Calculated properties

PBEsol run on MgHgTe2 (space group P3m1, #156), P = 4 GPa finished: calculated minimum direct band gap = 0.480 eV
HSE06 run on GaN (space group P42/mnm, #136), P = 12 GPa finished: calculated minimum direct band gap = 3.582 eV [measured: GaN (P63mc) at ambient pressure: band gap 3.4 eV (bulk)]
DD-r²SCANH run on γ-H4NI finished: calculated minimum direct band gap = 6.155 eV
HSE06 run on ZrGeO4 (space group Cmmm, #65), (001) biaxial strain, ε∥ = +3%, ε⊥ = 0 finished: calculated minimum direct band gap = 2.856 eV
mBEEF run on In3Ga5P2As6 (space group R3m), +0.8% biaxial strain in the (0001) plane finished: calculated minimum direct band gap = 0.222 eV
M05-2X run on thortveitite-type Y2Si2O7, (100) biaxial strain, ε∥ = +1.5%, ε⊥ = 0 finished: calculated minimum direct band gap = 9.477 eV
r2SCAN run on Cu2ZnAl2Se5 (space group Cm) finished: calculated minimum direct band gap = 0.941 eV
HSE06 run on TeO3 (space group R-3c), -1.2% biaxial strain in the (0001) plane finished: calculated minimum direct band gap = 2.987 eV
HSE06 run on Na3AgCl3Br (space group Pm-3m) finished: calculated minimum direct band gap = 4.734 eV
AK13 run on NaBeP (space group P4/nmm) finished: calculated minimum direct band gap = 2.436 eV
r²SCANh run on beta-Ge3N4, P = 15 GPa finished: calculated minimum direct band gap = 4.299 eV
optB86b-vdW run on YScIn2N4 (space group P-42m, #111) finished: calculated minimum direct band gap = 1.254 eV